First-principles data

GaAl$_2$P$_3$ [P3m1, trigonal] was studied in DFT (r2SCAN), where its mean atomic volume equals 20 Å^3/atom.

InGa$_2$As$_3$ [Imm2, orthorhombic] was studied in MACE-MPA-0 (machine-learned potential), where its mean atomic volume equals 26 Å^3/atom.

Within MACE-MPA-0 (machine-learned potential), TiNb$_3$Co$_4$ [P4/mmm, tetragonal] (+2% (001) biaxial strain) (remark: doubtful: it relaxed to a cell whose proportions differ from the given one's by over 8%) is found to have a mean atomic volume of 14 Å^3/atom.

Within DFT (r2SCAN), SrAlGa [P-6m2, hexagonal] is found to have a mean atomic volume of 27 Å^3/atom.